Compound, Symmetry, System, Theory, Remark, CBM depth below vacuum [eV]
ordered Ga0.6Al0.4As0.4Sb0.6, I-4m2, "(100) surface plane, 6.3 Å film", HSE06, "doubtful: the cells may differ in a second way, such as a distortion that only some of them made, so their differences needn't come from the stated change", 4.61
KIrF6, R-3m, "(11-20) surface plane, 3.8 Å film", r2SCAN, -, 6.75